First-principles data

Within HSE, VPtSe2Te2 (space group P-3m1) (with the lattice vectors of TaPtSe2Te2) is found to have a density of electronic states g(E) within roughly 0.2 eV on either side of the Fermi level of 0.222 states/eV per atom, a spin polarisation of the electronic states near the Fermi level of 29.64 % and a largest atomic spin magnetic moment of 1.931 μ_B.

Within PET-OMAD-S (machine-learned potential), Ti3Pd5 (space group P4/mmm) is found to have a V/N of 15.0 Å³ per atom.

Within GGA-PBEsol, Cs2OsCl2Br4 (space group I4/mmm) is found to have a V/N of 31.6 Å³ per atom.

Ta7Mo (space group R-3m) ([1-100] axis strained by +3.6%, remaining dimensions unchanged) was studied in SCAN+rVV10, where its density of electronic states g(E) within roughly 0.2 eV on either side of the Fermi level equals 1.214 states/eV per atom.

Ni3Se4 (space group Fd-3m) (+1.5% biaxial strain in the (001) plane) was studied in r²SCAN, where its density of electronic states g(E) within roughly 0.4 eV on either side of the Fermi level equals 0.613 states/eV per atom, its strain energy Es equals 3.847 meV per atom and its half-trace of the in-plane stress tensor (compression negative) equals 2.235 GPa.

Within r²SCAN, BaSrZrTaO6 (space group P4/nmm) is found to have a V/N of 14.0 Å³ per atom.

B4As3P (space group P-43m) was studied in GGA-PBEsol, where its isotropic shear modulus μ (Hill approximation) equals 135.3 GPa, its Hill-averaged Young's modulus equals 311.0 GPa, its C11 equals 292.2 GPa, its C12 equals 75.62 GPa and its C44 equals 157.0 GPa.

NbSbO5 (space group P4/nmm) was studied in r²SCAN, where its compression modulus equals 101 GPa.

Ag2SnS2Te (space group Cmc21) was studied in r²SCAN, where its ΔHf equals -0.25 eV atom⁻¹.

Within mBEEF, Ga5N2P2Sb (space group R3m) (remark: doubtful) is found to have a density of electronic states g(E) within roughly 0.2 eV on either side of the Fermi level of 0.161 states/eV per atom.

Within WC, CoCu (space group C2) is found to have a ΔHf of 0.15 eV atom⁻¹.

TcCuF6 (space group R-3) was studied in PET-MAD-S 1.6 (machine-learned potential), where its isotropic shear modulus μ (Hill approximation) equals 15.56 GPa, its Hill-averaged Young's modulus equals 40.60 GPa, its C11 equals 50.35 GPa, its C12 equals 16.54 GPa, its C13 equals 30.24 GPa and its C33 equals 70.63 GPa.

Within r²SCAN, TaNbCo6 (space group Pmm2) is found to have a total magnetic moment per atom of 0.84 Bohr magnetons per atom.

LiS (space group P63/mmc) (+3% biaxial strain in the (0001) plane) was studied in r²SCAN, where its harmonic mean of the directional hole effective masses equals 0.911 m₀, its strain energy Es equals 9.215 meV per atom and its half-trace of the in-plane stress tensor (compression negative) equals 2.956 GPa.

Rb2PtC6N6 (space group P-31m) (with the lattice vectors of K2PtC6N6) was studied in GGA-PBEsol, where its average distance from each atom to its closest neighbor equals 1.448 Å and its average Rb-site bond length (6 nearest neighbors) equals 2.869 Å.

Fe5Ru4Si3 (space group Imm2) was studied in DFT-LDA, where its density of electronic states g(E) within roughly 0.4 eV on either side of the Fermi level equals 0.912 states/eV per atom, its spin polarisation of the electronic states near the Fermi level equals 10.55 % and its largest atomic spin magnetic moment equals 2.623 μ_B.